Computed values

We ran RPBE on rescaled r²SCAN geometries on brittle cleavage along a (111) sheet of Ru solutes occupying Cu lattice sites in Cu (copper) [Fm-3m] (Ru areal density 9.04 nm⁻², i.e. 1 per 2 in-plane primitive cells, uncharged cell, interlayer spacing 2.06 Å at the cut) (remark: not checked against measurements) and found that its change in the work of rigid separation from the pure host value, per ruthenium atom is 0.31 eV, its rigid-block cohesive strength estimated at the separation of maximum traction in r2SCAN is 20.9 GPa and its relative change in peak traction compared with the pure crystal, estimated at the r2SCAN peak opening is 20.9 %.